B3LYP-D4/C-PCM with no outer waters predicts that [Al(CHO$_2$)(H$_2$O)$_5$]²⁺(aq) (octahedral, singlet, ligand bound by 1 carboxyl O; ligand, in any protonation state: formate) has an Al–O(carboxyl) distance of 1.855 Å, a minimum Al–O(H2O) bond distance of 1.892 Å and a maximum Al–O(water) bond length of 1.934 Å.
B3LYP-D4/C-PCM with no outer waters predicts that [Al(C$_3$H$_7$NO$_2$)(OH)(H$_2$O)$_4$]²⁺(aq) (octahedral, singlet, ligand bound by 1 carboxyl O, protonated at amine N; ligand, in any protonation state: L-alaninate) has an Al–O(carboxyl) distance of 1.893 Å, an aluminum–hydroxide bond length of 1.775 Å, a minimum Al–O(H2O) bond distance of 1.938 Å and a maximum Al–O(water) bond length of 1.975 Å.
B3LYP-D4/C-PCM with no outer waters gives [Al(C$_2$F$_3$O$_2$)(H$_2$O)$_5$]²⁺(aq) (octahedral, singlet, ligand bound by 1 carboxyl O; ligand, in any protonation state: trifluoroacetate) an Al–O(carboxyl) distance of 1.867 Å, a minimum Al–O(H2O) bond distance of 1.895 Å and a maximum Al–O(water) bond length of 1.924 Å.
B3LYP-D4/C-PCM with no outer waters gives [Al(C$_4$H$_4$O$_4$)(H$_2$O)$_5$]+ in aqueous media (octahedral, singlet, ligand bound by 1 carboxyl O; ligand, in any protonation state: succinate) an Al–O(carboxyl) distance of 1.837 Å, a minimum Al–O(H2O) bond distance of 1.916 Å and a maximum Al–O(water) bond length of 1.941 Å.